Computed values

Mg(SCN)2 (space group C2/m) by DFT-HSE06 => calculated least direct gap 5.55 eV
SnS₂ (space group Fd3̄m, #227) by DFT-HSE06 => calculated least direct gap 2.17 eV [observed: SnS2 (CdI2 type (C6), P-3m1): smallest direct gap 2.88 eV (direct transition, optical absorption)]
delafossite CuAlO₂ (space group R3̄m, #166) by DFT-HSE06 => calculated least direct gap 4.00 eV, density 5.11 g/cm³, energy above competing phases -35 meV/atom [observed: density 5.104 g/cm³ (rhombohedral, X-ray)]
Cs₂K₄WO₆ (space group P3̄m1, #164) by DFT-HSE06 => calculated least direct gap 3.41 eV
BIBO (BiB₃O₆) by DFT-HSE06 => calculated least direct gap 5.88 eV
RhPS (space group P213) by DFT-HSE06 => calculated least direct gap 2.49 eV
Mg₂Si (space group Fm3̄m, #225) by DFT-HSE06 => calculated least direct gap 2.54 eV [observed: smallest direct gap 2.17 eV]
K₃Sc₂V₃O₁₂ (space group P2₁3, #198) by DFT-HSE06 => calculated least direct gap 4.96 eV